PBEsol run on YScAl2N4 in C2, Zr substituting for Sc (site 1 of 2), 1 in 4 finished: lattice parameter c = 5.370 angstrom, ⟨d⟩ from the doped site to its 6 NNs = 2.203 angstrom
PBEsol run on InSb in Pa-3, (001) surface, 4.0 Å film finished: ionization potential (IP) = 5.13 eV [observed: InSb (F-43m): ionisation energy 4.77 eV]
PBE run on MnP-type PtGe, (100)-oriented surface, film thickness 8.6 Å (remark: doubtful: it includes the strain energy of another functional's geometry) finished: surface energy γ = 1.23 J m-2
PBE run on diamond (C), (111)-oriented surface, 10.3-Å-thick slab passivated with hydrogen finished: calculated smallest direct gap = 2.769 eV [observed: bulk C (diamond, Fd-3m): smallest direct gap 7.02 eV (single crystal, 295 K, reflectance)]
LDA (VWN) run on CdI2-type MgI2, 2D sheet, 2-layer finished: directional harmonic mean hole mass ⟨1/m_h*⟩⁻¹ = 0.674 m_e
PET-OMat-S (machine-learned potential) run on rhombohedral C1 Ge1 Sn2 in R3m, (11-20)-oriented surface, film thickness 3.9 Å finished: surface energy γ = 0.45 J m-2
PBE run on trigonal Cl6 Cu1 Li5 in P3m1, Vac_Li⁰ (site 3 of 5), 36 atoms per supercell finished: total spin magnetic moment of the cell = 1 μ_B, largest atomic spin magnetic moment = 0.244 μ_B
PBEsol run on orthorhombic Ge2 N2 O1 in Cmc21, (010)-oriented surface, film thickness 11.6 Å finished: EA = 4.90 eV